First-principles data

| Crystal | Case | Theory | Remark | Transition level above valence band of Si0.25Ge0.75 (-3/-4) [eV] |
|---|---|---|---|---|
| Si vacancy near the interface between SiO2 and relaxed Si0.25Ge0.75(001) | 2.4 Å deep in Si0.25Ge0.75 from interface 1, site coordinated by 2 Ge and 2 Si | DFT-r2SCAN | one site in one model; one charge is only metastable; the defect moves or rebonds away from this site; its rebonding leaves an atom further out short of a bond; not converged with the cell's size; the same calculation in HSE06 missed its lab check | 0.65 |